Computed values

1. gas-phase protolysis Ni(CH2CHCH2)Cp + CH3SH → Ni(CH2CHCH2)(CH3S) + CpH: ωB97M-V//ωB97X-D3(BJ) (remark: this method missed its lab check on activation energies; the saddle lies below the separated products; part of the path wasn't followed, so the barrier may be higher) ΔH‡ (298 K, singlet path, vs. separated reactants) 63.4 kJ mol⁻¹
2. Cl solute at the Σ5(310)[001] STGB in bcc W, one solute atom per 0.79 nm²: RPBE (remark: only its sign in r2SCAN was checked against measurements) free-surface minus interface segregation energy per solute atom (Rice-Wang, negative = embrittling), with the solute at its as-cleaved surface site -5.14 eV
3. In-Ga-O in the amorphous phase (In:Ga at. ratio 1:1), In atom (with a share of the trapped electrons; neighbours O at 2.07, 2.09, 2.18 and 2.40 Å; nearest metal In at 2.66 Å; 2.68 Å from the defect) at interstitial H (charge -1; as a hydroxyl; nearest metals Ga at 2.3 Å, Ga at 2.6 Å, In at 2.6 Å, Ga at 2.6 Å and In at 2.7 Å): LAK ΔSCF on r2SCAN geometries (remark: not checked against measurements; a learned potential made the glass; metals trap two of the electrons, and in HSE06 such forms are almost never as stable as charge +1; includes a lasting rearrangement of the glass; without the cell's charged background, about 0.2 eV higher per unit of positive charge) ΔBE(In 3d) relative to the In mean in the defect-free film -0.53 eV
4. wet-etch step in which aqueous HF2⁻ breaks the Si-O bond of the SiO2 cluster model Si(OH)2F-OSiH3, 6 further explicit waters, etchant at 1 mol/L, an alternative to the lowest path found, associative path: ωB97M-V/SMD//B3LYP-D4 (remark: this method missed its lab check) Gibbs free energy barrier at 25 °C (largest rise from the reactants or any preceding minimum) 40.1 kJ mol⁻¹
5. tantalum carbide (TaC) (space group Fm-3m), Sb_{Ta} defect, rich limits set by the pure elements or spontaneous vacancies, ignoring other compounds: PBEsol on r2SCAN geometries (remark: not checked against measurements) Sb impurity formation energy in the Ta-rich limit, referenced to bulk Sb 5.29 eV, Sb impurity formation energy in the C-rich limit, referenced to bulk Sb 4.86 eV
6. unmodified tantalum (110), ordered monolayer of the carboxylic acid C13H26O2 (R-COOH → RCOO* + ½ H2, R = dodecyl), 4.35 molecules per nm², 1 per cell: rev-vdW-DF2 (remark: this kind of calculation missed its lab check; such tilts were far too large; a carboxylate has bent over, and binds through its carbon too) tilt angle of the tails relative to the surface normal 38 degrees
7. aluminum nitride (AlN), B_{Al}-Mg_{Al} complex, charge -1, atom: Mg with 4 N at 2.01 to 2.07 Å, part of the defect: PBEsol ΔSCF on r2SCAN geometries (remark: such values missed their lab check, which had only other elements; the frozen core may make Mg's shifts 10 to 20% too large) Mg 2p binding energy minus that of magnesium substituting for aluminum in charge state -1 0.11 eV
8. MgZnO2 (Pmc21) with Mo on 6.25% of the Zn sites (1.3×10²¹ cm⁻³), ordered alloy, periodic array of neutral dopants, at the undoped r2SCAN lattice, site symmetry 1, no spin-orbit coupling: TASK on r2SCAN geometries (remark: not checked against measurements; another form is close in energy, and other methods may prefer it) ΔE_VBM (doped minus undoped, host cores aligned) -0.052 eV, Bloch character retained by the valence band edge 90 %, atom-projected weight of Mo at the valence band edge EV 0.2 %, Ev(minority spin) − Ev(majority spin) 0.014 eV
9. H-covered Ag(111) at a coverage of 3.5 H atoms/nm², starting from the clean surface, removal of one surface atom as Ag(g), 0.86 nm² cell: r2SCAN+rVV10 (remark: not checked against measurements; an upper bound) energy of removal at the most favourable site found, using surface ligands where any are needed 3.87 eV
10. elementary step IrF6* + Si* ⟶ IrF5* + SiF* on Si-precovered Ir(211) at 3.7 Si per nm², 1.09 nm² cell: harmonic transition-state theory on rev-vdW-DF2 (remark: this method missed its lab check on clean surfaces' barriers; it may split as it lands; only an estimate, as no saddle converged; may be too fast, as any rise to the separated fragments isn't counted) base-10 logarithm of the per-site forward rate constant in s⁻¹ at 200 °C and unit coverages 6.6, base-10 logarithm of the per-site forward rate constant in s⁻¹ at 300 °C and unit coverages 7.6, base-10 logarithm of the per-site forward rate constant in s⁻¹ at 400 °C and unit coverages 8.3
11. SiO2 on biaxially strained Si0.5Ge0.5(001) (in-plane lattice constant of Si), Si dangling bond (backed by two Si and one Ge, a centre of the Pb family) near the interface, 0.9 Å into the Si0.5Ge0.5 from interface 1, total charge 0, reaction: Si-H + H2O → Si-OH + H2: HSE06 (remark: one path at one site in one model; the reactants have a lower arrangement; not checked against measurements) IS energy vs. isolated neutral passivated site + H2O(g) 0.22 eV
12. gaseous HfCl3(NH3), name: amminetrichlorohafnium: binary-encounter-Bethe (BEB) theory on G0W0 levels//ωB97X-D3(BJ) (remark: not checked against measurements) Maxwellian-averaged ionization rate coefficient at an electron temperature of 2 eV 9.2e-16 m³/s, Maxwellian-averaged ionization rate coefficient at an electron temperature of 3 eV 5.7e-15 m³/s, Maxwellian-averaged ionization rate coefficient at an electron temperature of 5 eV 3.1e-14 m³/s, Maxwellian-averaged ionization rate coefficient at an electron temperature of 10 eV 1.5e-13 m³/s
13. a-HfO2 with F coverage of 6.7 nm⁻², surface F atom (bonded to Hf; accepting an H bond from O; 1.5 Å below the adsorbate-free surface's top heavy atom) beside intact adsorbed acetic acid, coverage 0.84 per nm²: HSE06 ΔSCF on r2SCAN+rVV10 geometries (remark: its lab check passed, but had no case like this; one small patch, and a learned potential made the glass; the surface is metastable, as it has a lower form; at best metastable, as a reacted form is lower; a bond of the surface opens) BE(F 1s) relative to E_vac of the surface prior to adsorption (single-line experimental calibration) 690.90 eV
14. clean (010)-oriented α-MoO3 slab, ligand transfer O* + POCl3 → O-POCl2* + Cl*, which hands Cl to a top Mo atom (originally bonded to 6 O), 1.29 nm² cell: ωB97M-V//r2SCAN+rVV10 (remark: not checked against measurements; the slab may be too thin) energy of adsorption before the reaction step (negative if bound) -0.55 eV, ΔE_rxn (separated reactants → product) 0.39 eV
15. slab model of the antipolar orthorhombic Pbca Hf0.5Zr0.5O2 (100) surface (free-standing, 6 cation layers), indexed on a 10.0 × 5.2 × 5.1 Å cell, Hf and Zr in alternate planes, with 1 NH3 taken up on each face per 27 Å² cell: r2SCAN on r2SCAN+rVV10 geometries (remark: not checked against measurements) surface formation energy (mean of both faces, relative to the crystal and free NH3 at 0 K) 1.08 J m⁻², relative energy (references: bulk monoclinic P21/c and free NH3, 0 K) 339.2 meV per cation, E(parent bulk) − E(monoclinic P21/c bulk) 40.9 meV per cation
16. amorphous In-Zn oxide (In:Zn = 5:1), In atom (bonded to 4 O at 2.03 to 2.16 Å), defect-free, quenched sample 4: HSE06 on r2SCAN geometries (remark: such values missed their lab check, which had only other elements; a learned potential made the glass) ¹¹⁵In quadrupolar coupling constant C_Q 282 MHz